Within RPBE on r²SCAN geometries, vacancy-mediated migration of vanadium in Al3Ni2 in P-3m1, no. 164 (Ni-site species + V_Ni pair, chemical-potential range cut off by elemental precipitation or spontaneous vacancies, stability against other compounds not imposed) (remark: the same calculation in r2SCAN missed its lab check; an upper bound; diffusion in real samples may be far faster) is found to have an activation energy of diffusion with equilibrium vacancies (Ni-rich) of 3.48 eV and an activation energy of diffusion with equilibrium vacancies (Al-rich) of 1.99 eV.
Within optB86b-vdW on r²SCAN geometries, vacancy-mediated migration of Ge in Al3Ru2 in I4/mmm, no. 139 (Al-site species + V_Al pair, chemical-potential range cut off by elemental precipitation or spontaneous vacancies, stability against other compounds not imposed) (remark: the same calculation in r2SCAN missed its lab check; an upper bound; diffusion in real samples may be far faster) is found to have an activation energy of diffusion with equilibrium vacancies (Ru-rich) of 2.61 eV and an activation energy of diffusion with equilibrium vacancies (Al-rich) of 3.72 eV.